Computed values

DD-PBE0 on HSE06 geometries predicts that the N(i)-N(i) associate in wurtzite GaN (P63mc) (charge +1, spin 1/2, about C1 symmetry, nucleus: Ga with 4 N at 1.91 to 1.96 Å, 2.45 Å from the atom with the most spin) (remark: the isotropic part lacks core polarization) has a ⁶⁹Ga isotropic hyperfine coupling of 38.2 MHz and an axial hyperfine coupling constant b of ⁶⁹Ga (with A∥ = a + 2b) of 2.99 MHz.